crystal	symmetry	system	method	remark	result
(001) MnP-type nickel monosilicide surface	-	film 13.8 angstroms in thickness	r2SCAN+rVV10	-	density of states within about 0.2 eV of the Fermi level 0.377 states/eV per atom
Sr3Rh4Zn2 intermetallic	-	film with its surfaces parallel to the (001) planes, roughly 8 angstroms thick, using the ordered phase's crystallographic axes, outermost rhodium atoms replaced by iridium	DFT (r2SCAN)	doubtful	density of states within about 0.2 eV of the Fermi level 0.647 states/eV per atom
LaAg2Al2 intermetallic	P4/nmm	(100) face, film 11.0 angstroms in thickness	hybrid DFT (HSE06)	-	density of states within about 0.2 eV of the Fermi level 0.556 states/eV per atom
zirconium tantalum silicide (Zr2TaSi2)	P4/mbm	(100) face, film 10.2 angstroms in thickness	DFT-PBEsol	-	density of states within about 0.2 eV of the Fermi level 0.887 states/eV per atom
potassium manganese telluride (KMnTe2)	I-4m2	(100) face, film 6.4 angstroms in thickness	TM	doubtful	density of states within about 0.2 eV of the Fermi level 0.366 states/eV per atom; spin polarisation near the Fermi level -55.86 %; largest spin moment on one atom 4.197 μB
PdNi2Al3 intermetallic	P4/mmm	(101) face, film 11.1 angstroms in thickness	optB86b-vdW	-	density of states within about 0.2 eV of the Fermi level 0.464 states/eV per atom
Pt4Ni3Ga intermetallic	I4/mmm	(100) face, film 9.6 angstroms in thickness	hybrid DFT (HSE06)	doubtful: the cells may be in different spin or electronic states, so their differences needn't come from the stated change	density of states within about 0.2 eV of the Fermi level 0.293 states/eV per atom; spin polarisation near the Fermi level -7.61 %; largest spin moment on one atom 1.383 μB
titanium iron nitride (Ti3FeN)	Cmcm	(110) face, film 5.7 angstroms in thickness	optPBE-vdW	-	density of states within about 0.2 eV of the Fermi level 0.850 states/eV per atom
MgZrNi2 intermetallic	Fm-3m	(110) face, film 6.6 angstroms in thickness	DFT (r2SCAN)	-	density of states within about 0.2 eV of the Fermi level 0.679 states/eV per atom
Mg2AuSn intermetallic	P4/mmm	-	MS-B86bl	doubtful	density of states within about 0.2 eV of the Fermi level 0.305 states/eV per atom
TaHfS3Se	Pm	2D form, 3 layers thick	rVV10	-	density of states within about 0.2 eV of the Fermi level 0.405 states/eV per atom
Ru2CoNiAl4 intermetallic	I4/mmm	(100) face, film 8.3 angstroms in thickness	DFT (r2SCAN)	-	density of states within about 0.2 eV of the Fermi level 0.651 states/eV per atom